Calculated properties

Formula	System	Theory	Remark	Result
Al vacancy near the interface of a SiO2 layer on the polar faces of Al0.25Ga0.75N	3.9 Å into the Al0.25Ga0.75N from interface 2, the N face, (000-1), of Al0.25Ga0.75N against SiO2, at a site bonded to 4 N	hybrid DFT (HSE06)	one site in one model; a broken-symmetry spin state; this method missed its lab check	effective correlation energy U (negative for negative-U behavior), charge state 0 0.97 eV
Ga substituting for Si near the Si3N4/Al0.25Ga0.75N interfaces on both polar faces	4.0 Å into the amorphous Si3N4 from interface 1, the metal face, (0001), of Al0.25Ga0.75N against Si3N4, at a site bonded to 4 N	HISS	one site in one model; its rebonding leaves an atom further out short of a bond; involves a charge at which the stack's own anions bond to each other; the same calculation in HSE06 missed its lab check	effective correlation energy U (negative for negative-U behavior), charge state 0 -0.26 eV
an O vacancy near the interface of HfO2/SiO2 on Si(110)	0.8 Å into the amorphous SiO2 from interface 1, the upper (110) face of Si against SiO2, at a site bonded to 2 Si	TASK	one site in one model; the same calculation in HSE06 missed its lab check	effective correlation energy U (negative for negative-U behavior), charge state +1 -0.11 eV
an O vacancy near the interface of amorphous SiO2 on β-Ga2O3(010)	1.5 Å into the amorphous SiO2 from interface 1, at a site bonded to 2 Si	TASK	one site in one model; includes a wider rearrangement of the stack; the same calculation in HSE06 missed its lab check	effective correlation energy U (negative for negative-U behavior), charge state +1 -2.30 eV